gaseous C7H9 (SMILES CC1=CC=[C]CC1); ωB97M-V//ωB97X-D3(BJ) (remark: not checked against measurements); adiabatic electron affinity Eea 0.95 eV
gaseous dmap, name: 1-dimethylamino-2-propoxyl radical; CCSD(T)//ωB97X-D3(BJ); adiabatic electron affinity Eea 1.92 eV
gaseous HfEt(NMe2)3, name: tris(dimethylamido)(ethyl)hafnium; ωB97M-V//ωB97X-D3(BJ) (remark: not checked against measurements; the ion is at best metastable); adiabatic electron affinity Eea -0.71 eV; vertical electron detachment energy of the anion 0.29 eV
gaseous AuI2, name: gold diiodide; CCSD(T)//ωB97X-D3(BJ) (remark: not checked against measurements; includes a large, rough spin-orbit shift); adiabatic electron affinity Eea 4.14 eV
gaseous AlMe2(OAc), name: (acetato)dimethylaluminium; B2GP-PLYP-D3(BJ)//ωB97X-D3(BJ) (remark: not checked against measurements; the ion is at best metastable); adiabatic electron affinity Eea -0.29 eV; vertical electron detachment energy of the anion 1.19 eV
gaseous CH3C(NH)NC(CH3)3; ωB97M-V//ωB97X-D3(BJ) (remark: not checked against measurements); adiabatic electron affinity Eea 2.06 eV
gaseous VS, name: vanadium monosulfide; CCSD(T)//ωB97X-D3(BJ) (remark: not checked against measurements; a ground state's spin is unsure); adiabatic electron affinity Eea 1.27 eV; vertical electron detachment energy of the anion 1.36 eV
gaseous V, name: vanadium atom; ωB97M-V//ωB97X-D3(BJ) (remark: not checked against measurements; a ground state's spin is unsure); adiabatic electron affinity Eea 0.45 eV